We ran HSE06 on Na2Au2Ba2TeSe3 (P1) (remark: doubtful: it includes the strain energy of another functional's geometry) and found that its energy relative to the composition-weighted average of NaAuBaSe2 and NaAuBaTe2 in their P2/c forms is 5.840 meV atom⁻¹.